Computed values

| Crystal | Symmetry | Theory | Remark | ΔH$_f$ [eV per atom] |
|---|---|---|---|---|
| Pt3Ni4Sn | C2/m | optPBE-vdW | doubtful: it includes the strain energy of another functional's geometry | -0.1 |
| In3Se4 | R-3m | rev-vdW-DF2 | - | -0.5 |